DFT results

| Compound | System | Theory | Remark | Lower principal strain of the electrode to fit the film (positive if tensile) [%] | Higher principal strain of the electrode to fit the film (positive if tensile) [%] |
|---|---|---|---|---|---|
| wurtzite Zn0.67Mg0.33O(0001) sandwiched between short-circuited B-terminated TiB2(0001) electrodes | 8 cation planes thick, ordered alloy with zigzag chains of the rarer cation, AlB2-type TiB2 strained to fit the film, abrupt single-domain model | r2SCAN+rVV10 | not checked against measurements | -7.3 | -7.2 |
| Rh(110)/HfO2(100)/Rh(110) heterostructure in short circuit with HfO2 in the P42/nmc phase | 8 cation planes thick, clamped to the polar phase's lattice, pseudocubic indices, fourfold axis in the plane along the polar phase's long axis, fcc Rh strained to fit the film, abrupt single-domain model | r2SCAN+rVV10 | not checked against measurements | -2.7 | -1.0 |